With r2SCAN+rVV10, we obtain for RbCu3As3 (space group Pm-3n) an energy of formation of -0.08 eV/atom.

With DFT (r2SCAN), we obtain for monoclinic ScFeNa2S4 (space group P2/m) an energy of formation of -1.41 eV/atom.

Calculations on tetragonal AlZnPt2 (space group P4/mmm) with DFT (r2SCAN) yield an energy of formation of -0.84 eV/atom.

Calculations on antifluorite Be2B with DFT (r2SCAN) yield an energy of formation of 0.05 eV/atom. Measurements on it find a formation enthalpy of -16.7 kcal/mol (298 K).

Calculations on Ba2EuBiO6 (space group C2/m) with DFT (r2SCAN) yield an energy of formation of -2.47 eV/atom.

With DFT (r2SCAN), we obtain for tetragonal Fe2CsO4 (space group I-4) an energy of formation of -1.59 eV/atom.

Calculations on orthorhombic RhSbTe3 (space group Pnma) with DFT-PBE yield an energy of formation of -0.26 eV/atom.

Calculations on rhombohedral Ca3SrN (space group R3m) with DFT (r2SCAN) yield an energy of formation of -0.45 eV/atom.